First-principles data

Na₃YBr₆ (sodium yttrium bromide) (P2₁/c), (101̄) face, terminated by Br over Br, Br and Na by r2SCAN+rVV10 -> outer atoms move out from slab middle (Br) 0.20 Å
WC-type zirconium monotelluride, dilute Sn impurity by r²SCAN (remark: it replaces Te; with a chemical potential of -1.75 eV for the replaced atom) -> heat of solution from its element -0.23 eV
KZn₄P₃ (R3̄m), lithium-for-zinc substitution (Li_Zn), site 6c at 0 0 0.2, in the growth that favours it most by r2SCAN with HSE06 band edges -> formation energy with Fermi level in mid gap -0.18 eV
(010) Al₂Ge₂O₇ surface (P2₁/c), terminated by 2 O over Al, from the bulk band edges by r²SCAN -> electron affinity 4.0 eV
arsenopyrite-type rhodium diantimonide, vacancy on the antimony sublattice (V_Sb), site 4e at 0.35 0.64 0.13 by r2SCAN with HSE06 band edges (remark: further charges may be stable) -> transition level above valence band (0/-1) 0.01 eV, transition level below conduction band (0/-1) 0.10 eV
(100) YIrSi surface (Pnma), terminated by a half-occupied layer of Y over Ir by r²SCAN -> outer atoms move out from slab middle (Y) -0.24 Å
C7H7KO6S (P-1), (001) surface, ending in 2 O over K, from the bulk band edges by HSE06 -> electron affinity 2.5 eV
m-hafnium dioxide, carbon-fluorine pair (C_O–F_O) by PBE0 (remark: at or just beyond a band edge in HSE06) -> transition level above valence band (-1/-2) 6.21 eV, transition level below conduction band (-1/-2) 0.24 eV
Ba₃Hf₂O₇ (I4/mmm), aluminum-for-hafnium substitution (Al_Hf) by r2SCAN with HSE06 band edges (remark: further charges may be stable) -> transition level above valence band (0/-1) 1.12 eV, transition level below conduction band (0/-1) 4.06 eV
LiVO₂(TeO₃) (P2₁2₁2₁), antisite vanadium on the tellurium sublattice by HSE06 (remark: further charges may be stable) -> transition level above valence band (+1/-1) 2.33 eV, transition level below conduction band (+1/-1) 1.69 eV
(101) BaMnSbF surface (P4/nmm), terminated by Ba over MnF by r2SCAN+rVV10 -> outer atoms move out from slab middle (Ba) -0.25 Å
Sr₄As₂O (I4/mmm), arsenic self-interstitial (Asᵢ) by r2SCAN+rVV10 with HSE06 band edges -> transition level above valence band (0/-1) 0.57 eV, transition level below conduction band (0/-1) 1.26 eV